Formula; Symmetry; System; Method; Remark; Result; experiment
ordered Sn0.5Si0.5O2; P2; -; DFT-PBE; -; electron effective mass 0.49 m_0; -
Ni2Ge; P63/mmc; -; DFT-PBE; -; average volume per atom 11.9 A^3/atom; -
NaAgO; P4/mmm; -; SevenNet-0 (machine-learned potential); -; lowest optical-branch frequency at the BZ center (negative for an imaginary mode) 134.9 cm⁻¹; -
In8TlGdSe6; I4/m; -; PBE+U; -; largest single-site spin moment (m_max) 6.870 Bohr magnetons; -
ordered NiGe0.125Si0.875; Pm; -; LAK; doubtful: it includes the strain energy of another functional's geometry; formation energy per atom -0.29 eV atom⁻¹; -
Ru2Mo2CAs3; P3m1; -; rSCAN; -; electronic density of states near the Fermi level (within about 0.2 eV) 0.905 states/eV per atom; -
Ga3AlCdMgO8; R3m; -; DFT (LDA); -; electron effective mass 0.26 m_0; -
cobalt blue (CoAl2O4); -; -; DFT (LDA); -; "cell length a 8.010 Å; crystallographic density D_x 4.573 g/cm^3; mean NN distance 1.903 Å; smallest first-neighbour distance of oxygen 1.900 Å; longest O bond length in the first coordination shell 1.923 Å"; a = 8.103 Å (spinel, polycrystal), density 4.37 g/cm³ (293 K)
GaNaSeTe; P-6m2; -; DFT-HSE06; -; computed energy gap 0.00 eV; -
B27 titanium monosilicide; -; -2.4% (100) biaxial strain; DFT-PBE; -; "longest Si bond length in the first coordination shell 2.780 Å; (100) out-of-plane strain 2.271 %"; -
LiCs2SbI6; Fm-3m; -; DFT-r2SCAN; -; orientationally averaged effective hole mass (harmonic average) 1.005 m_0; -
HgSrPBr; Pmm2; -; PBE+D3(BJ); -; "cell length a 4.533 Å; unit-cell parameter b 5.917 Å; c-axis lattice parameter 4.359 Å; crystallographic density D_x 5.667 g/cm^3; mean NN distance 2.763 Å; smallest first-neighbour distance of bromine 3.102 Å"; -
rock-salt SrS; Fm-3m; -; GW (G0W0@LDA); -; computed E_g^dir 4.683 eV; smallest direct gap 4.83 eV (NaCl structure, 2 K, at X)
Bi2Ca2Ba; P-3m1; -; PET-OMat-S (machine-learned potential); -; "polycrystalline shear modulus in the Voigt-Reuss-Hill approximation 14.55 GPa; E_Hill 36.70 GPa; second-order elastic constant C11 45.93 GPa; second-order elastic constant C12 20.10 GPa; second-order elastic constant C13 17.25 GPa; second-order elastic constant C33 33.44 GPa"; -
InSc2N3; P-3m1; [0001]–[1-100] shear strain: +3.6%; GLLB-SC; -; electron effective mass 0.48 m_0; -
HfTaN2; Imm2; with the lattice vectors of TaNbN2; DFT-PBE; -; "mean NN distance 2.217 Å; mean Hf-site bond distance (CN = 6) 2.243 Å"; -
Mo3W2HfN6; P-3m1; at 4 GPa; DFT-PBE; -; electronic density of states near the Fermi level (within about 0.4 eV) 0.386 states/eV per atom; -
lithium orthoantimonate (Li3SbO4); I4/mmm; +2.4% (001) biaxial strain, out-of-plane dimension fixed; HSEsol; -; computed energy gap 3.33 eV; -
CoRh; P3m1; -; DFT-PBE; -; total magnetic moment per atom 1.09 μB per atom; -
VTiO4; Pmn2_1; [001]–[100] shear strain: +4.5%; DFT-PBEsol; -; "mean NN distance 1.797 Å; smallest first-neighbour distance of oxygen 1.708 Å; longest O bond length in the first coordination shell 1.949 Å"; -
HfTa2NbC4; I4/mmm; +0.75% biaxial strain in the (110) plane; PET-MAD-S 1.6 (machine-learned potential); -; "E(ε) − E(0) 2.014 meV atom⁻¹; mean in-plane stress (negative in compression) 3.724 GPa"; -
Co3Na3TeO8; C2/m; -; PBE+U; -; "cell length a 10.65 Å; unit-cell parameter b 6.228 Å; c-axis lattice parameter 6.576 Å; interaxial angle β in the conventional cell 123.0 deg"; -
NbRhO4; I4_1md; -; DFT-r2SCAN; -; "cell length a 6.703 Å; c-axis lattice parameter 5.997 Å; crystallographic density D_x 6.405 g/cm^3; mean NN distance 1.963 Å"; -
HgZn2S3; P3m1; +0.5% biaxial strain in the (0001) plane; Stillinger-Weber (force field); -; average volume per atom 21.6 A^3/atom; -